F1 Ni16 O31 (P3m1, trigonal) was studied in DFT (r2SCAN), where its occupied Ni d-band center equals -3.76 eV.